Calculated properties

a hydrogen-like model (on r2SCAN's band mass) gives hydrogen in an interstitial position in Ag1 Ga1 Hg2 S4 [I-42m] (remark: a hydrogen-like estimate) a defect's donor level, below the conduction-band bottom of 0.01 eV and a defect's deepest level, from the nearer band edge of 0.01 eV.
r2SCAN+rVV10, against HSE06's band edges gives arsenic in an interstitial position in Bi2 Se5 Sr2 [P-3m1] a defect's donor level, below the conduction-band bottom of 0.25 eV, a defect's acceptor level, above the valence-band top of 0.99 eV and a defect's deepest level, from the nearer band edge of 0.48 eV.
r2SCAN, against HSE06's band edges predicts that zinc in an interstitial position in monoclinic copper germanium sulphide [Cc] has a defect's donor level, below the conduction-band bottom of 0.84 eV and a defect's deepest level, from the nearer band edge of 0.35 eV.
r2SCAN, against HSE06's band edges gives a tellurium substitutional on bismuth in Bi2 O10 Se3 [C2/c] a defect's donor level, below the conduction-band bottom of 2.82 eV, a defect's acceptor level, above the valence-band top of 2.17 eV and a defect's deepest level, from the nearer band edge of 2.17 eV.
r2SCAN, against HSE06's band edges predicts that As on S's site in GeSiS4 [I-4] has a defect's donor level, below the conduction-band bottom of 2.71 eV, a defect's acceptor level, above the valence-band top of 2.28 eV and a defect's deepest level, from the nearer band edge of 1.30 eV.
r2SCAN, against HSE06's band edges gives copper in an interstitial position in Bi2 Ca2 O5 [P-1] a defect's donor level, below the conduction-band bottom of 0.76 eV, a defect's acceptor level, above the valence-band top of 2.98 eV and a defect's deepest level, from the nearer band edge of 1.31 eV.
r2SCAN, against HSE06's band edges gives a potassium substitutional on lead in O6 Pb4 Ti1 [Cc] a defect's donor level, below the conduction-band bottom of 2.41 eV, a defect's acceptor level, above the valence-band top of 0.90 eV, a defect's deepest level, from the nearer band edge of 0.90 eV, a peak of the defect's emission of 1.65 eV and a defect's classical barrier to capture of 0.82 eV.
r2SCAN, against HSE06's band edges predicts that C on S's site in Mg2ZnS3 [Cc] has a defect's donor level, below the conduction-band bottom of 3.17 eV, a defect's acceptor level, above the valence-band top of 1.86 eV and a defect's deepest level, from the nearer band edge of 1.86 eV.